Computed values

Fe6Co4NiPd (I4/mmm, no. 139); DFT (PBE); formation energy per atom: -0.01 eV per atom
Ti2NbCN2 (P-3m1, no. 164), (10-10)-oriented surface, 7.9 Å thick film; optB88-vdW; WF: 4.15 eV
LiAg2Cd (Fm-3m); DFT (PBEsol); volume: 16.9 Å3/atom
4H-SnS2 (P6_3mc, no. 186), 2D sheet, thickness of 2 layers; PET-MAD-S 1.6+D3(BJ) (machine-learned potential); cleavage energy E_cl: 0.31 J/m²
ordered Mg0.5Zn0.5O (P3m1, no. 156), neutral vacant oxygen site (next to 4 Zn), 32 atoms per supercell; HSE06@PBE; computed largest spacing between adjacent energy levels near the Fermi level: 2.865 eV; computed energy gap between occupied and unoccupied states: 2.865 eV; vs observed: Mg0.5Zn0.5O (alloy): band gap 4.5 eV (film)
SiO2, (100) surface slab, ca. 8 Å thick, outermost oxygen exchanged for selenium; PBE+D3(BJ); computed energy band gap: 0.00 eV
WSnS4 (Imma); DFT (PBEsol); DOS within ~0.4 eV of E_F: 0.384 states/eV per atom
HfNi2Si2 (I4/mmm, no. 139), (100)-oriented surface, 7.4 Å thick film; DFT (PBEsol); DOS within ~0.2 eV of E_F: 0.824 states/eV per atom
Nb4CN (P2_1/m, no. 11); r2SCAN+rVV10; DOS within ~0.4 eV of E_F: 0.410 states/eV per atom
CsAs4F13 (I-4, no. 82), neutral vacant fluorine site (site 2 of 4), 36 atoms per supercell; DFT (PBEsol) (remark: doubtful); maximum atom-resolved spin moment: 0.138 Bohr magnetons
BaEuTi2O6 (P4/mmm, no. 123), nitrogen dopant on an oxygen site (site 1 of 2), N doping level: 16.7%; DFT (r2SCAN); DOS within ~0.4 eV of E_F: 0.251 states/eV per atom; degree of spin polarisation around E_F: 83.34 %; total spin moment m_s of the cell: 6 Bohr magnetons; maximum atom-resolved spin moment: 6.052 Bohr magnetons
SrAgSeF (P4/nmm), (100) surface, 10.5 Å film; DFT (PBEsol) (remark: doubtful: it includes the strain energy of another functional's geometry); surface energy σ: 0.68 J/m²
ordered Si0.5Ge0.25Sn0.25 (P3m1, no. 156), sulfur dopant on a germanium site, on 1 of 9 sublattice sites; DFT (PBEsol); energy of substitution: -0.11 eV
AuAg (R-3m, no. 166), (10-11)-oriented surface, 10.1 Å thick film; PET-OMat-S (machine-learned potential); surface energy σ: 0.78 J/m²
In2SeS (P-3m1), sheet, 1 layer; hybrid DFT (HSE06); computed E_g^dir: 2.704 eV
rucklidgeite (PbBi2Te4) (R-3m), neutral Cu interstitial, 28-atom cell, from the pure elements; rev-vdW-DF2; formation energy E_f: 0.93 eV